| compound | symmetry | method | bulk elastic modulus [GPa] |
|---|---|---|---|
| NiZnTe2 | R3m | MACE-MPA-0 (machine-learned potential) | 53 |
| ordered InGa0.5Al0.5Se3 | P-6m2 | SevenNet-0 (machine-learned potential) | 54 |